Simulation summary

DFT (PBEsol) predicts that VTaB4 (space group Immm) has an incompressibility of 306 GPa.